Simulation summary

Task: estimate the HSE06+D3 result for C14H24Ge2 (C2/m).
Answer: mean distance from the Ge site to its 4 nearest neighbours 1.934 Å

Q: What does MACE-MPA-0 (machine-learned potential) give for tetragonal ordered InP0.25As0.5Sb0.25 (#115)?
A: The elastic constant C44 is 29.61 GPa, the Poisson's ratio (Hill average) is 0.325, the Vickers hardness (empirical estimate) is 3.091 GPa, the longitudinal speed of sound in a polycrystal is 3.896 km/s, the transverse speed of sound in a polycrystal is 1.984 km/s and the elastic Debye temperature is 212.1 K.

Task: estimate the SOGGA11 result for Ta4RhAl (I422).
Answer: density of states within about 0.2 eV of the Fermi level 1.013 states/eV per atom

Q: What does LC-ωPBE give for rhombohedral CS2 (#167) (at 1 GPa)?
A: The computed smallest direct gap is 8.994 eV.

Task: estimate the LAK result for CaCuBi (P4/nmm).
Answer: density of states within about 0.2 eV of the Fermi level 0.105 states/eV per atom

Task: estimate the MACE-MPA-0 (machine-learned potential) result for CoAl6Ge2 (P-62m) (P-62m order with 42% unlike pairs) (remark: doubtful: a label or description may not fit the structure that was computed).
Answer: energy relative to the P-62m order with 50% unlike pairs 129.0 meV/atom

Q: What does hybrid DFT (HSE06) give for hexagonal InRhU (#189) (+1.5% biaxial strain in the (0001) plane)?
A: The density of states within about 0.2 eV of the Fermi level is 0.611 states/eV per atom, the spin polarisation near the Fermi level is 8.25 % and the largest spin moment on one atom is 2.070 μB.

Task: estimate the DFT (PBEsol) result for rock-salt SrO (#225).
Answer: shear modulus (Hill average) 59.68 GPa, Young's modulus (Hill average) 147.8 GPa, elastic constant C11 184.4 GPa, elastic constant C12 48.90 GPa and elastic constant C44 54.83 GPa
As measured, it has a shear modulus of 59 GPa (cubic, 293 K, polycrystal average from single-crystal data), a Young's modulus of 146.9 GPa (240 K, Hill average of single-crystal elastic constants), a C11 of 173 GPa (NaCl type, single crystal, 298 K, adiabatic), a C12 of 43.5 GPa (rock salt, single crystal) and a C44 of 55.6 GPa (298 K).

Q: What does DFT (r2SCAN) give for trigonal ordered Cs0.5K0.5GeAs (#156)?
A: The onset of strong absorption (10 per μm) is 1.805 eV, the reflectance at 589 nm is 34.81 %, the refractive index at 589 nm is 3.646, the extinction coefficient at 589 nm is 0.887, the refractive index at 193 nm is 1.179 and the extinction coefficient at 193 nm is 1.993.

Task: estimate the DFT (PBEsol) result for Y3Mn3Zn2N2 (R-3m).
Answer: net magnetic moment 0.89 μB/atom

Task: estimate the SevenNet-0 (machine-learned potential) result for MgSb2O6 (P-421m) (on the lattice of MgBi2O6).
Answer: elastic constant C44 43.86 GPa, Poisson's ratio (Hill average) 0.188, longitudinal speed of sound in a polycrystal 5.215 km/s, transverse speed of sound in a polycrystal 3.232 km/s and elastic Debye temperature 442.9 K

Q: What does DFT (PBEsol) give for orthorhombic KTlS (#62)?
A: The computed smallest direct gap is 1.250 eV.